DFT results

[r2SCAN+rVV10] RuAl(110) on BaO(110) (rock salt structure): spacing = 1.23 Å
[DFT (r2SCAN)] GaSb (001) with an In overlayer: interface energy = 0.28 J/m²
[r2SCAN with HSE06 band edges] AlN (0001) with an InBi overlayer (remark: this method failed its lab check): electron barrier = 1.86 eV, hole barrier = 3.75 eV
[r2SCAN+rVV10] P-3m1 Ca(OH)2 (0001) on a Fm-3m Pd (111) substrate (remark: an idealized interface; this method failed its lab check): inverse interface capacitance with frozen ions = -0.4 m²/F, added equivalent oxide thickness with frozen ions = -0.2 Å
[DFT (r2SCAN)] crystalline Nb3MoC4 on amorphous HfSiO4 with 2 O/nm² between them (remark: a learned potential made the glass): work function of the parted electrode = 5.468 eV, unrelaxed work of separation = 1.727 J/m²
[r2SCAN+rVV10] C2/m Sc2Si2O7 (110) on a P-42_1m AgYTe2 (100) substrate: work of separation = 0.31 J/m², shortest distance across = 2.28 Å, interface dipole = -1.07 eV
[r2SCAN+rVV10 with HSE06 band edges] R3m NiS (11-20)/Fm-3m CrN (100) (remark: this method failed a lab check: a barrier's change between two metals on one substrate): electron barrier = 0.68 eV, hole barrier = 0.94 eV
[r2SCAN with HSE06 band edges] Ga2AsSb (110) with a Zr2Pd overlayer (remark: this method failed its lab check): electron barrier = 0.10 eV, hole barrier = 0.31 eV
[r2SCAN+rVV10] C2/c SrAl4O7 (001) on a F-43m GaN (110) substrate: work of separation = 1.47 J/m², shortest distance across = 1.90 Å, interface dipole = 0.47 eV
[r2SCAN with hybrid band edges] Pr2Si2O7/GaN interface (remark: a learned potential made the glass; 4f levels left out): hole barrier = 0.878 eV
[DFT (r2SCAN)] C in place of N at the interface of ZrB2(0001) on GaN(0001), 0.71×10¹⁴ per cm² (remark: an idealized interface; this method failed its lab check on Si and Ge): shift of the electron barrier (doped less clean) = -0.02 eV
[r2SCAN+rVV10] Fm-3m ThN (100) on a F-43m AlAs (100) substrate (remark: this method failed a lab check: work of separation): work of separation = 1.74 J/m²
[r2SCAN+rVV10] P6_3/mmc Ti3AlC2 (0001) on an I-42d CuAlS2 (101) substrate: shortest distance across = 2.36 Å, interface dipole = 0.41 eV
[HSE06 + spin-orbit coupling] In0.9375Ga0.0625As0.1875P0.8125–InP heterointerface, pseudomorphic on InP(001): electron barrier from the first layer into the second = 0.081 eV, hole barrier from the first layer into the second = 0.111 eV, calculated first layer's gap = 1.192 eV, calculated second layer's gap = 1.384 eV
[r2SCAN+rVV10 with HSE06 band edges] Im-3m Mo (110)/Pm-3m SrTiO3 (110) (remark: this method failed a lab check: a barrier's change between two metals on one substrate): electron barrier = 0.14 eV, hole barrier = 3.19 eV
[r2SCAN with hybrid band edges] Sc0.7Ca0.3O1.16N0.13/GaN interface (remark: a learned potential made the glass): hole barrier = -0.013 eV